Q: What does EAM (force field) give for Fe2Co2Ni in I4mm?
A: The bulk modulus K is 150 GPa.

Task: estimate the AM05 result for Mg2Sr3 in P4/mmm.
Answer: bulk modulus K 22 GPa